Computed values

Crystal  Symmetry  System  Functional  Remark  Density of states within about 0.2 eV of the Fermi level [states/eV per atom]
orthorhombic PtAu (100)  Cmmm, No. 65  5.6 Å film  DFT (LDA)  doubtful  0.876